Calculated properties

| Formula | Method | Remark | Result |
|---|---|---|---|
| In(101) on Re-ended ReB2(0001) (rhenium diboride structure) | r²SCAN+rVV10 | - | reversible work per unit area to separate the interface into two free surfaces 2.95 J/m2; work of adhesion (lesser of the work of separation and twice the metal surface energy) 1.03 J/m2; contact angle 0 deg; equilibrium interfacial distance d0 2.39 angstrom |
| I41/amd Sn(110) on Cm B4C(010) | r²SCAN+rVV10 | this method failed a lab check: work of separation | work per unit area to separate the interface into two free surfaces 3.00 J/m2 |